{"formula": "F/TiN(111) (1 ML, adsorbed at the next-layer N sites)", "case": "reaction F* + MoO2Cl2 → MoO2FCl2* (bound by one of its O in the place of that F), in-plane cell area 0.93 nm², pressure of the gas 10 Pa", "xc": "transition-state theory on r2SCAN+rVV10", "remark": "this method missed its lab check on sticking probabilities; a higher saddle may lie on the way; other bonds change too; the saddle may be that of another motion", "log10 of the reverse rate constant in s⁻¹ (250 °C)": 4.5}